Calculated properties

CsRb2Bi3Te2SSe3 in Cm, #8 by r2SCAN+D3(BJ)-ATM (remark: doubtful: it includes the strain energy of another functional's geometry) -> ΔH_mix relative to Cs3Bi3Te2SSe3 (Cm) and Rb3Bi3Te2SSe3 (Cm) 2.520 meV atom⁻¹